Holes in CdC$_4$N$_2$H$_4$Cl$_2$ (C2/m) was studied in r2SCAN + SOC, where its Seebeck coefficient (1e+18 cm⁻³ doping, 300 K) equals 637 μV/K, its Seebeck coefficient (1e+19 cm⁻³ doping, 300 K) equals 440 μV/K, its Seebeck coefficient (1e+20 cm⁻³ doping, 300 K) equals 248 μV/K and its Seebeck coefficient (1e+21 cm⁻³ doping, 300 K) equals 106 μV/K.
Holes in WO$_3$ (P2$_1$2$_1$2$_1$) was studied in HSE06 + SOC, where its Seebeck coefficient (1e+18 cm⁻³ doping, 300 K) equals 706 μV/K, its Seebeck coefficient (1e+19 cm⁻³ doping, 300 K) equals 508 μV/K, its Seebeck coefficient (1e+20 cm⁻³ doping, 300 K) equals 311 μV/K and its Seebeck coefficient (1e+21 cm⁻³ doping, 300 K) equals 127 μV/K.
Holes in Na$_2$S$_2$O$_8$ (P$\bar{1}$) was studied in r2SCAN + SOC (remark: The holes are so heavy that they may hop rather than move in bands, which the calculation assumes), where its Seebeck coefficient (1e+18 cm⁻³ doping, 300 K) equals 787 μV/K, its Seebeck coefficient (1e+19 cm⁻³ doping, 300 K) equals 588 μV/K, its Seebeck coefficient (1e+20 cm⁻³ doping, 300 K) equals 390 μV/K and its Seebeck coefficient (1e+21 cm⁻³ doping, 300 K) equals 189 μV/K.
Within HSE06 + SOC, electrons in SrAg2MgF6 (P21/c) is found to have a Seebeck coefficient (1e+18 cm⁻³ doping, 300 K) of -410 μV/K, a Seebeck coefficient (1e+19 cm⁻³ doping, 300 K) of -219 μV/K and a Seebeck coefficient (1e+20 cm⁻³ doping, 300 K) of -71 μV/K.